* GaAl2B2As5 (space group R3m): r2SCAN meta-GGA mean electron effective mass 0.23 m_e
* Ga₅AlN₂P₄ (space group Cm), neutral phosphorus antisite on the gallium site (site 5 of 5), 36-atom supercell: DFT-LDA computed gap between filled and empty levels 0.151 eV
* Sc₂Cu₃Ga (space group R3̄m): WC density of states within about 0.4 eV of the Fermi level 0.846 states/eV per atom
* Ga₃AlP₃As (space group Pmm2), (100)-oriented surface, d_slab = 9.7 Å: PET-OMat-S+D3(BJ) (machine-learned potential) surface energy 1.01 J/m2
* TiSn₂S₆ (space group R3̄), 2D sheet, 1-layer slab: HSE06+D3 computed band gap 1.44 eV
* TiMo₂TaS₈ (space group P6̄m2): r2SCAN+SOC (remark: doubtful: it includes the strain energy of another functional's geometry) formation energy -1.13 eV/atom
* CdZn₄S₃Te₂ (space group Imm2), (100)-oriented surface, d_slab = 8.1 Å: HISS+SOC computed smallest direct gap 2.688 eV
* KHS (space group R3m), (112̄0)-oriented surface, d_slab = 12.3 Å: mBEEF surface energy 0.25 J/m2
* Sc₄Ru₃Si (space group P4/mmm), (110)-oriented surface, d_slab = 4.6 Å: r2SCAN+SOC work function 4.28 eV
* Ir2RhCo3 (space group P3m1), (11-20) surface, 7.9 Å film: r2SCAN meta-GGA (remark: doubtful) work function 4.59 eV
* Rb₂HfCl₆ (space group R3̄), (101̄1)-oriented surface, d_slab = 11.6 Å: GGA-PBEsol ionization energy 6.91 eV
* SnPtSe₄ (space group C2/m), arsenic dopant on a selenium site (next to 2 Pt and 1 Sn), site fraction 1/24: r2SCAN+D3(BJ)-ATM computed widest gap near the Fermi level 0.604 eV, computed gap between filled and empty levels 0.000 eV
* RuAgF₆ (space group R3̄), neutral ruthenium vacancy defect, 32-atom supercell: r2SCAN meta-GGA mean outward shift of the defect site's first shell of neighbours 0.513 Å, largest shift of a host atom 0.554 Å
* Ba₂MgAg₇ (space group P4̄m2): HSE06 hybrid DFT density of states within about 0.4 eV of the Fermi level 0.354 states/eV per atom
* CaSnSe₂ (space group P4/mmm): vdW-DF2 computed band gap 0.32 eV
* Sr₂IrCoSi₂ (space group P4̄m2), neutral iridium antisite on the silicon site, pure-element reservoirs, 24-atom supercell: HSE06 hybrid DFT (remark: doubtful: it includes the strain energy of another functional's geometry) formation energy 3.53 eV
* Ta₃Nb₂W₅ (space group P2/m), neutral niobium antisite on the tungsten site (next to 2 Nb, 2 Ta and 4 W), pure-element reservoirs, 40-atom supercell: r2SCAN meta-GGA formation energy 0.15 eV
* L12 PdCu₃ (space group Pm3̄m): TM density of states within about 0.4 eV of the Fermi level 0.401 states/eV per atom
* Hf₆Fe₅Ni (space group Immm), (001)-oriented surface, d_slab = 19.8 Å: HISS work function 4.27 eV
* Pt₂B (space group P6₃/mmc), palladium dopant on a platinum site, site fraction 1/16: SCAN+rVV10 (remark: doubtful: it includes the strain energy of another functional's geometry) substitution energy -0.13 eV
* Ti₅C₄O (space group R3̄m), nitrogen dopant on a carbon site (site 1 of 2), site fraction 1/16: r2SCAN meta-GGA density of states within about 0.4 eV of the Fermi level 0.381 states/eV per atom
* MgHgS₂ (space group Cm), (010)-oriented surface, d_slab = 9.4 Å: WC (remark: doubtful: the cell's symmetry or starting geometry may have kept it from a lower structure) electron affinity 3.97 eV
* Al₃N₂As (space group P6₃mc), zinc dopant on an aluminum site (next to 4 N), site fraction 1/24: LDA+SOC density of states within about 0.4 eV of the Fermi level 0.123 states/eV per atom
* CuAl₂O₄ spinel, sodium dopant on a copper site, site fraction 1/4: GGA-PBEsol lattice constant a 8.128 Å, mean distance from the doped site to its 4 nearest neighbours 2.064 Å, change in volume per atom 1.794 %